Calculated properties

At the rev-vdW-DF2//r2SCAN+rVV10 level, ClF3 adsorbed on AlN(0001), with NH2 on three in four of the top Al atoms and NH3 on the rest (coverage 1.00 per nm², reacted: split into F2Cl (unbound) and F (on H), 1 Cl-F bond opened) (remark: not checked against measurements; the slab has an unscreened polarization field; other products may be lower) shows an adsorption energy of the reacted state relative to the gas-phase molecule (negative if exothermic) of -3.53 eV.
According to optB88-vdW//rev-vdW-DF2, the elementary step SiH4* + Br* → SiH3* + HBr* on Mo(111) (remark: not checked against measurements) has a reaction energy E_rxn, non-interacting separate adsorbates of 0.88 eV.
According to HSE06, an interstitial H2 molecule in a-GaZnO with Ga:Zn = 1:5 (Fermi level at the bottom of the conduction band, with H2 gas as the reference state) (remark: a learned potential made the glass; not checked against measurements) has a standard deviation of the formation energy of intact H2 over void-adjacent sites in charge state 0 of 0.10 eV.
At the rev-vdW-DF2 level, Hf substituting for one Cu atom at a depth of 3.5 Å in Al-terminated θ-CuAl2(001) (remark: this method missed its lab check on pure metals; a host atom moved far off its site; metastable, as a structure with a displaced host atom lies lower) shows a substitution energy of Hf for Cu relative to bulk Hf and bulk Cu of 1.64 eV.